Simulation summary

Formula & Space group & Functional & Volume [Å³/atom] \\
\hline
hexagonal InTa3B8 & P6/mmm & PET-OMat-S (machine-learned potential) & 10.5 \\